TiS$_{3}$ (P2$_{1}$/m), Bi replacing S ($\mathrm{Bi_{S}}$) (site 2 of 3), 1/24 substitution | vdW-DF-cx (remark: doubtful: it includes the strain energy of another functional's geometry) | substitution energy 1.85 eV
Ti$_{2}$AlN MAX phase, Na replacing Ti ($\mathrm{Na_{Ti}}$), 1/16 substitution | r2SCAN+D3(BJ) | substitution energy 3.44 eV
Ni$_{2}$Si (P$\bar{6}$2m), As replacing Si ($\mathrm{As_{Si}}$) (11-fold site), 1/9 substitution | PET-OMAD-S (machine-learned potential) | substitution energy 1.10 eV
NaGeSb (P6$_{3}$mc), Sn replacing Sb ($\mathrm{Sn_{Sb}}$), 1/8 substitution | PBEsol+D3(BJ) (remark: doubtful: it includes the strain energy of another functional's geometry) | substitution energy 0.21 eV
PtN$_{2}$ (Pa$\bar{3}$), Na replacing Pt ($\mathrm{Na_{Pt}}$), 1/8 substitution | PET-OMat-S (machine-learned potential) | substitution energy 1.21 eV
HgIn$_{2}$PbCl$_{4}$ (C2/m), Sn replacing In ($\mathrm{Sn_{In}}$), 1/6 substitution | DFT-HSE06 | substitution energy 1.40 eV
HfSnS$_{4}$ (Imma), Al replacing Hf ($\mathrm{Al_{Hf}}$), 1/4 substitution | MACE-MPA-0 (machine-learned potential) | substitution energy 2.63 eV
Ni$_{6}$GeTe$_{2}$ (I4mm), S replacing Te ($\mathrm{S_{Te}}$) (8-fold site), 1/8 substitution | DFT-r2SCAN | substitution energy -0.34 eV
LN-type ZnTiO$_{3}$, In replacing Ti ($\mathrm{In_{Ti}}$), 1/14 substitution | optB88-vdW (remark: doubtful: it includes the strain energy of another functional's geometry) | substitution energy 6.67 eV
Y$_{4}$PtAl$_{3}$ (Pmm2), Cu replacing Pt ($\mathrm{Cu_{Pt}}$), 1/4 substitution | vdW-DF3-opt1 | substitution energy 2.13 eV
rock-salt GaN, Na replacing Ga ($\mathrm{Na_{Ga}}$), 1/27 substitution | MACE-MPA-0 (machine-learned potential) | substitution energy -0.67 eV
BaI2O6 (C2/c), S substituting for O (site 3 of 3), 1 in 24 | MACE-MPA-0 (machine-learned potential) | substitution energy 2.75 eV
PtBi2Se (R-3m), Cl substituting for Se, 1 in 7 | DFT-HSE06 (remark: doubtful) | substitution energy -0.79 eV
PdNiGe (P4/nmm), Bi replacing Ni ($\mathrm{Bi_{Ni}}$), 1/8 substitution | PET-OMat-S (machine-learned potential) | substitution energy 4.14 eV
Rh$_{3}$Ga$_{2}$Al$_{2}$ (R$\bar{3}$m), Pb replacing Al ($\mathrm{Pb_{Al}}$), 1/8 substitution | DFT-PBEsol | substitution energy 2.57 eV
Ca$_{2}$YPt$_{9}$ (C2/m), Sc replacing Ca ($\mathrm{Sc_{Ca}}$), 1/6 substitution | DFT-r2SCAN | substitution energy -0.06 eV